Computed values

When Tl2Fe2Cl7 in #8 is calculated with r2SCAN+U+rVV10 shifted to the HSE06 gap, the n_∞ is 1.87, the clamped-ion dielectric permittivity ε(∞) is 3.49, the refractive index n (λ = 589 nm) is 1.94, the long-wavelength Δn is 0.018, the refractive-index anisotropy at 589 nm is 0.026 and the photon energy at which the direct absorption coefficient reaches 1 μm⁻¹ is 2.90 eV.

We ran r²SCAN on Na3AuO in #221 and found that its theoretical smallest valence-to-conduction band separation at the same k-point is 1.36 eV and its theoretical SOC-corrected band gap is 1.31 eV.

We ran r2SCAN+rVV10 on CaAl2Si2-type BaMg2As2 in #164 and found that its number of electrons in occupied 5p states per Ba atom is 6.0, its DOS-weighted average of E − E_VBM over occupied Ba 5p states is -12.90 eV, its number of electrons in occupied 4s states per As atom is 1.8, its DOS-weighted average of E − E_VBM over occupied As 4s states is -9.61 eV, its number of electrons in occupied 4p states per As atom is 5.0 and its DOS-weighted average of E − E_VBM over occupied As 4p states is -1.55 eV.

When BaCoAl4 in #51 is calculated with r²SCAN, the ε′(633 nm) is 6.0 and the imaginary part of the dielectric constant at a wavelength of 633 nm is 20.

When barium metasilicate (BaSiO3) in #14 is calculated with r²SCAN, the nearest-neighbour bond length d(Si–O) is 1.60 Å and the nearest-neighbour bond length d(Ba–O) is 2.62 Å.

We ran r²SCAN on La2Ir3Al9 in #15 and found that its nearest-neighbour bond length d(Ir–Al) is 2.60 Å and its nearest-neighbour bond length d(La–Al) is 3.08 Å.

When MgTi2MnRh2Al2 in #115 is calculated with r²SCAN, the total magnetic moment per atom is 0.0 μB per atom.

We ran r²SCAN on Tb5Mg24 in #217 and found that its K_0 is 41 GPa.

We ran r2SCAN+rVV10 on Na5BaCl7 in Cmcm and found that its average QTAIM charge of Na is 0.88 e, its average QTAIM charge of Ba is 1.60 e and its average QTAIM charge of Cl is -0.86 e.

When Rb3Ge2Cl7 in #139 is calculated with r2SCAN+rVV10, the theoretical smallest valence-to-conduction band separation at the same k-point is 1.27 eV.

When spinel CuCo2Se4 in Fd-3m is calculated with r²SCAN, the ⟨V_Bader⟩(Cu) is 14.7 Å^3, the ⟨V_Bader⟩(Co) is 10.2 Å^3 and the ⟨V_Bader⟩(Se) is 22.0 Å^3.

We ran r²SCAN on TaVGe in P-62m and found that its local magnetic moment on Ta is -0.17 Bohr magnetons and its local magnetic moment on V is 1.28 Bohr magnetons.

When Na3U2VSe6 in #12 is calculated with HSE, the theoretical E_gap is 0.7 eV.

We ran r²SCAN on Sc5HfN5 in C2/m and found that its N_3d(E_F) of Sc in states/(eV·Sc atom) is 0.47, its N_5d(E_F) of Hf in states/(eV·Hf atom) is 0.35 and its N_2p(E_F) of N in states/(eV·N atom) is 0.050.

We ran r²SCAN on Al2CS in #115 and found that its average QTAIM charge of Al is 2.33 e, its average QTAIM charge of C is -2.95 e and its average QTAIM charge of S is -1.71 e.

We ran r²SCAN on Sc3Pt4In in #51 and found that its unscreened free-carrier plasma energy ħω_p is 5.59 eV, its unscreened plasma energy (minimum over polarisation directions) is 5.01 eV, its energy of the lowest plasmon mode is 11.98 eV, its plasmonic FOM (−Re ε/Im ε) at 633 nm is 1.2, its total solar absorptance of an opaque surface is 34 % and its visible transmittance T_vis at a film thickness of 10 nm is 55 %.